When Sr2Sb2O2S3 (C2/m) is calculated with r2SCAN meta-GGA, the elastic constant C44 is 15.6 GPa, the elastic constant C55 is 35.0 GPa, the elastic constant C66 is 16.4 GPa, the elastic constant C15 is 7.6 GPa, the elastic constant C25 is 9.5 GPa and the elastic constant C35 is 10.9 GPa. When vaterite-type GdBO3 (No. 15) is calculated with r2SCAN meta-GGA, the maximum integrated spin magnetization within an atomic sphere is 6.87 μ_B, the mean spin-splitting energy over the uppermost 1 eV of the occupied bands is 0.017 eV, the avg. spin splitting (CBM to CBM + 1 eV) is 0.003 eV and the energy change from the most favourable altermagnetic order to the most favourable competing order is 0.0 meV per magnetic atom.